Computed values

La₆Nd₄Ir₂₃ intermetallic (C2/m); r²SCAN; shear modulus: 65 GPa; Young's modulus: 176 GPa
MgBeSi₂N₄ (Pc); HSE; calculated least direct gap: 6.66 eV
MgRuAl₂ intermetallic (Fm-3m), (100) surface plane; r²SCAN; work function: 3.67 eV
Hf3Si4AsTe (Cmcm); r²SCAN; shear modulus: 78 GPa; Young's modulus: 191 GPa
Zn2SnSiN4 (Pc); r2SCAN+rVV10; bulk modulus: 182 GPa
Nb₅Tl₂Te₂ (niobium thallium telluride) (P4/mmm); r2SCAN+rVV10; mean surface energy of the equilibrium shape: 0.61 J/m²; share of the equilibrium shape on its main form of face: 63 %; flatness of the equilibrium shape: 3.25; elongation of the equilibrium shape: 1; formation energy of a 5 nm particle: -0.040 eV per atom
LiCu₃ intermetallic (P6₃/mmc), (10-10) surface plane; GGA-PBEsol; surface energy: 1.39 J/m2
SrNd₃Os₄Si₁₂ (strontium neodymium osmium silicide) (Imm2); r²SCAN (remark: 4f moments left out); net magnetic moment: 0.00 μB/atom
thortveitite-type Sc₂Ge₂O₇; G0W0 with spin-orbit coupling; calculated band gap: 7.15 eV
Mg₂CdAs₂ (magnesium cadmium arsenide) (P6₃mc), (10-10) surface plane; r²SCAN; ionization energy: 4.45 eV
Sm₃Er₂Pt₂Pb intermetallic (I-42m); r²SCAN; volume: 26.4 Å³/atom
VNi₁₂CuZn₂ intermetallic (P4/mmm); r²SCAN; formation energy: -0.11 eV/atom
TaNb₂Bi intermetallic (P4/nmm); r²SCAN; shear modulus: 22 GPa; Young's modulus: 60 GPa
rorisite (CaClF), (001) surface plane; r²SCAN; surface energy: 0.15 J/m2
Ga₂TiO₅ (gallium titanium oxide) (Pnma); r²SCAN; volume: 11.1 Å³/atom
ZrNbGe (zirconium niobium germanide) (P4/nmm), (001) surface plane; RPBE; adsorption energy of C by RPBE: 2.16 eV